Within r2SCAN+rVV10, GdMg5Bi4 (space group P-3m1, no. 164) is found to have a shear modulus of 17 GPa and a Young's modulus of 44 GPa. Within DFT-r2SCAN, Eu2YBe2Si4 (space group Cmmm, no. 65) is found to have a shear modulus of 71 GPa and a Young's modulus of 165 GPa. Ta2CoB2 (space group P4/mbm, no. 127) was studied in DFT-PBE, where its shear modulus equals 161.9 GPa and its Young's modulus equals 405 GPa. Within DFT-r2SCAN, GdAl4C4 (space group P-3m1, no. 164) is found to have a shear modulus of 96 GPa and a Young's modulus of 241 GPa. Within DFT-r2SCAN, LaIr2SnGe (space group P4/nmm, no. 129) is found to have a shear modulus of 54 GPa and a Young's modulus of 145 GPa. LaRuSn2 (space group Cmcm) was studied in DFT-PBE, where its shear modulus equals 33 GPa and its Young's modulus equals 88 GPa. Tb2CH2 (space group P-3m1, no. 164) was studied in DFT-PBE, where its shear modulus equals 64 GPa and its Young's modulus equals 156 GPa. Within DFT-r2SCAN, rubidium aluminum molybdate (RbAlMo2O8) (space group P-3m1, no. 164) is found to have a shear modulus of 29 GPa and a Young's modulus of 70 GPa. Within DFT-r2SCAN, Y3Mg2Cu3Tl (space group Amm2, no. 38) is found to have a shear modulus of 30 GPa and a Young's modulus of 79 GPa. mercury titanate (HgTiO3) (space group R3c, no. 161) was studied in DFT-PBE, where its shear modulus equals 44 GPa and its Young's modulus equals 118 GPa. Within r2SCAN+rVV10, RbScO2 (space group P6_3/mmc, no. 194) is found to have a shear modulus of 65 GPa and a Young's modulus of 164 GPa. Within DFT-r2SCAN, MoNiPt (space group Imm2, no. 44) is found to have a shear modulus of 118.4 GPa and a Young's modulus of 311 GPa. Ta2NbPN (space group Cmcm, no. 63) was studied in DFT-r2SCAN, where its shear modulus equals 120 GPa and its Young's modulus equals 313 GPa. cubic Laves phase TaCo2 (no spin) was studied in DFT-PBE, where its shear modulus equals 128 GPa and its Young's modulus equals 328 GPa. Pr2Fe2O3S2 (space group I4/mmm) was studied in DFT-r2SCAN, where its shear modulus equals 49 GPa and its Young's modulus equals 125 GPa. Pt2Mo-type MoNi2 was studied in DFT-r2SCAN, where its shear modulus equals 103 GPa and its Young's modulus equals 273 GPa. TiVIn2 (space group P4/mmm) was studied in DFT-r2SCAN, where its shear modulus equals 47 GPa and its Young's modulus equals 121 GPa. TaWB4 (space group P6_3mc, no. 186) was studied in DFT-r2SCAN, where its shear modulus equals 241.7 GPa and its Young's modulus equals 578 GPa. CoWN2 (space group P6_3/mmc, no. 194) was studied in DFT-r2SCAN, where its shear modulus equals 149.4 GPa and its Young's modulus equals 382 GPa. Mo5O14Cl2 (space group Pc) was studied in r2SCAN+rVV10, where its shear modulus equals 26 GPa and its Young's modulus equals 58 GPa. YNiPdIn (space group F-43m) was studied in DFT-r2SCAN, where its shear modulus equals 36 GPa and its Young's modulus equals 97 GPa. Within DFT-PBE, Ti6BiSb (space group Pmna, no. 53) is found to have a shear modulus of 21 GPa and a Young's modulus of 58 GPa. Within DFT-r2SCAN, Co2Be2Si (space group I4/mmm, no. 139) is found to have a shear modulus of 100 GPa and a Young's modulus of 259 GPa. Within DFT-r2SCAN, Ni2Ga (space group P6_3/mmc, no. 194) (no spin) is found to have a shear modulus of 45 GPa and a Young's modulus of 124 GPa. Within DFT-r2SCAN, VBe2 (space group Fd-3m) is found to have a shear modulus of 146.5 GPa and a Young's modulus of 337 GPa. Within DFT-PBE, BaRh2B2 (space group I4/mmm, no. 139) is found to have a shear modulus of 51 GPa and a Young's modulus of 129 GPa. Within DFT-r2SCAN, Ti3SiC4 (space group Immm) is found to have a shear modulus of 160 GPa and a Young's modulus of 397 GPa. Within DFT-r2SCAN, MoAlSi (space group P3112) is found to have a shear modulus of 131.4 GPa and a Young's modulus of 320 GPa. Within DFT-r2SCAN, VPdP8 (space group P-31c, no. 163) is found to have a shear modulus of 86 GPa and a Young's modulus of 202 GPa. NdNiGa (space group Pnma, no. 62) was studied in DFT-PBE, where its shear modulus equals 20.9 GPa and its Young's modulus equals 58 GPa. Na2PdC2 (space group P-3m1, no. 164) was studied in r2SCAN+rVV10, where its shear modulus equals 22 GPa and its Young's modulus equals 57 GPa. Within DFT-r2SCAN, LiBe2AlO4 (space group P-3m1, no. 164) is found to have a shear modulus of 138 GPa and a Young's modulus of 330 GPa.